Calculated properties

Compound	Space group	Case	Method	Remark	Result
Zr3GeO8	I-42m	+2% biaxial strain in the (110) plane, other dimensions held	DFT-r2SCAN	-	mean distance to the nearest neighbour 1.959 Å; shortest distance from Ge to its first shell of neighbours 1.782 Å; longest distance from Ge to its first shell of neighbours 1.793 Å
MnRuAl	No. 129	at the lattice parameters of MnFeAl	DFT-PBEsol	-	mean distance to the nearest neighbour 2.416 Å; mean distance from the Ru site to its 8 nearest neighbours 2.536 Å
Au2Cu3In	No. 187	at the lattice parameters of Au2Ag3In	DFT-r2SCAN	-	mean distance to the nearest neighbour 2.672 Å; mean distance from the Cu site to its 12 nearest neighbours 2.802 Å
MgCN2	No. 194	[1-100], [0001] shear strain component = +6.75%	DFT-r2SCAN	-	mean distance to the nearest neighbour 1.467 Å; shortest distance from C to its first shell of neighbours 1.224 Å; longest distance from C to its first shell of neighbours 1.224 Å
ordered Mg0.5Zn0.5S	No. 160	at the lattice parameters of MgZnSe2	DFT-r2SCAN	-	mean distance to the nearest neighbour 2.474 Å; mean distance from the S site to its 4 nearest neighbours 2.513 Å
Ta2NbIn	P4/mmm	on the lattice of Zr2NbIn	DFT-PBEsol	-	mean distance to the nearest neighbour 2.937 Å; mean distance from the Ta site to its 14 nearest neighbours 3.192 Å
L12 PtNi3	No. 221	+2% biaxial strain parallel to (110), zero out-of-plane strain	DFT-r2SCAN	-	mean distance to the nearest neighbour 2.562 Å; shortest distance from Pt to its first shell of neighbours 2.562 Å; longest distance from Pt to its first shell of neighbours 2.613 Å
ordered Hg0.5Zn0.5Se	No. 122	at the lattice parameters of CdZnSe2	DFT-PBEsol	-	mean distance to the nearest neighbour 2.486 Å; mean distance from the Hg site to its 4 nearest neighbours 2.641 Å
TaSiP	No. 129	at the lattice parameters of TaSiAs	DFT-r2SCAN	-	mean distance to the nearest neighbour 2.604 Å; mean distance from the P site to its 9 nearest neighbours 2.824 Å
BeZnS2	No. 160	+1.6% biaxial strain parallel to (0001), zero out-of-plane strain	DFT-r2SCAN	-	mean distance to the nearest neighbour 2.181 Å; shortest distance from Zn to its first shell of neighbours 2.303 Å; longest distance from Zn to its first shell of neighbours 2.332 Å
L12-ordered Au3Cu	-	[110], [001] shear strain component = +1.2%	DFT-r2SCAN	-	mean distance to the nearest neighbour 2.824 Å; shortest distance from Cu to its first shell of neighbours 2.824 Å; longest distance from Cu to its first shell of neighbours 2.848 Å
W2RuNi	No. 25	under uniaxial strain of +2% in the [001] direction, other dimensions fixed	DFT-r2SCAN	-	mean distance to the nearest neighbour 2.667 Å; shortest distance from W to its first shell of neighbours 2.650 Å; longest distance from W to its first shell of neighbours 2.829 Å
CoPdSi	No. 216	at the lattice parameters of IrPdSi	DFT-r2SCAN	-	mean distance to the nearest neighbour 2.437 Å; mean distance from the Co site to its 4 nearest neighbours 2.437 Å
BaO4	No. 10	at the lattice parameters of CaO4	rVV10	-	mean distance to the nearest neighbour 1.601 Å; mean distance from the Ba site to its 10 nearest neighbours 2.476 Å
Ba4CoCuO6	C2/m	-	DFT-r2SCAN	doubtful: two programs disagree under PBEsol	mean distance to the nearest neighbour 2.117 Å
CdCrF6	No. 148	at the lattice parameters of ZnCrF6	DFT-r2SCAN	-	mean distance to the nearest neighbour 1.864 Å; mean distance from the Cd site to its 6 nearest neighbours 2.207 Å
Ge3S2Se2Te2	No. 156	at the lattice parameters of Hf3S2Se2Te2	r²SCAN+rVV10	-	mean distance to the nearest neighbour 2.628 Å; mean distance from the Ge site to its first shell of neighbours 2.627 Å
W2Mo2Al3Pt	No. 35	at the lattice parameters of W2Mo2Ir3Pt	DFT-PBEsol	-	mean distance to the nearest neighbour 2.615 Å; mean distance from the Al site to its 12 nearest neighbours 2.747 Å
Mg2HfO4	No. 12	-2.25% biaxial strain parallel to (100), zero out-of-plane strain	DFT-r2SCAN	-	mean distance to the nearest neighbour 1.948 Å; shortest distance from Mg to its first shell of neighbours 1.918 Å; longest distance from Mg to its first shell of neighbours 1.992 Å
In2Ga2As3Sb	No. 156	+1% biaxial strain parallel to (0001), zero out-of-plane strain	DFT-r2SCAN	-	mean distance to the nearest neighbour 2.566 Å; shortest distance from As to its first shell of neighbours 2.480 Å; longest distance from As to its first shell of neighbours 2.641 Å
ordered Hf0.75Ti0.25O2	No. 71	at the lattice parameters of Hf3SiO8	DFT-r2SCAN	-	mean distance to the nearest neighbour 1.975 Å; mean distance from the Ti site to its 6 nearest neighbours 1.945 Å
face-centered cubic Pt	-	under uniaxial strain of +3% in the [111] direction, other dimensions fixed	DFT-r2SCAN	-	mean distance to the nearest neighbour 2.786 Å; shortest distance from Pt to its first shell of neighbours 2.786 Å; longest distance from Pt to its first shell of neighbours 2.842 Å
ThSi2-type YSi2	I41/amd	+1.5% biaxial strain in the (001) plane, other dimensions held	DFT-r2SCAN	-	mean distance to the nearest neighbour 2.609 Å; shortest distance from Y to its first shell of neighbours 3.097 Å; longest distance from Y to its first shell of neighbours 3.164 Å
delta-Al3Ni2	-	under uniaxial strain of -3% in the [11-20] direction, other dimensions fixed	DFT-r2SCAN	-	mean distance to the nearest neighbour 2.395 Å; shortest distance from Ni to its first shell of neighbours 2.374 Å; longest distance from Ni to its first shell of neighbours 2.728 Å